| Compound | Space group | System | Method | Remark | Result |
|---|---|---|---|---|---|
| NbPd<sub>2</sub> | No. 71 | - | LDA | - | average DOS within approximately ±0.2 eV of the Fermi level 0.627 states/eV per atom; average electron speed at the Fermi level 5.408 10⁵ m/s |
| Ir<sub>3</sub>Pb<sub>4</sub> | No. 166 | - | PBEsol | - | average DOS within approximately ±0.2 eV of the Fermi level 0.532 states/eV per atom |
| hexagonal ZrO | P-62m | +1.5% biaxial strain in the (0001) plane | r²SCAN | - | average DOS within approximately ±0.2 eV of the Fermi level 0.043 states/eV per atom; energy relative to the unstrained structure 6.451 meV atom⁻¹; average in-plane stress (σ<sub>xx</sub> + σ<sub>yy</sub>)/2 (tensile > 0) 5.329 GPa |
| FeCo<sub>5</sub>Al<sub>2</sub> | No. 139 | - | MS-PBEl | - | average DOS within approximately ±0.2 eV of the Fermi level 0.408 states/eV per atom; degree of spin polarisation around E<sub>F</sub> -17.09 %; largest local spin magnetic moment μ<sub>spin</sub> 2.890 μ_B |
| TiGe<sub>3</sub> | No. 63 | - | r2SCAN+SOC | - | average DOS within approximately ±0.2 eV of the Fermi level 0.342 states/eV per atom |
| Ca2CoO3 | Immm | - | PBEsol | - | average DOS within approximately ±0.2 eV of the Fermi level 0.522 states/eV per atom; degree of spin polarisation around E<sub>F</sub> -76.18 %; largest local spin magnetic moment μ<sub>spin</sub> 0.997 μ_B |
| MnNiSi | No. 194 | at 6 GPa | SOGGA11 | - | average DOS within approximately ±0.2 eV of the Fermi level 0.646 states/eV per atom; degree of spin polarisation around E<sub>F</sub> -5.75 %; largest local spin magnetic moment μ<sub>spin</sub> 2.303 μ_B |
| SrHg2Ga2 | P4/nmm | - | revTPSS | - | average DOS within approximately ±0.2 eV of the Fermi level 0.364 states/eV per atom |
| Y<sub>2</sub>AuPd<sub>3</sub> | No. 99 | +1% [100] uniaxial strain | BLYP | doubtful | average DOS within approximately ±0.2 eV of the Fermi level 0.400 states/eV per atom |
| HfWSi | P-62m | - | optPBE-vdW | - | average DOS within approximately ±0.2 eV of the Fermi level 0.998 states/eV per atom |
| W<sub>3</sub>NbAl<sub>2</sub>N<sub>2</sub> | No. 156 | constrained to the Ti<sub>3</sub>NbAl<sub>2</sub>N<sub>2</sub> lattice | r²SCAN | - | average DOS within approximately ±0.2 eV of the Fermi level 0.788 states/eV per atom |
| IrAl2 | Fm-3m | - | PBEsol | - | average DOS within approximately ±0.2 eV of the Fermi level 0.422 states/eV per atom; average electron speed at the Fermi level 8.420 10⁵ m/s |